## AgBGe (P6_3/mmc)
MACE-MPA-0 (machine-learned potential) results
remark: doubtful: it relaxed to a cell whose proportions differ from the given one's by over 8%
incompressibility: 112 GPa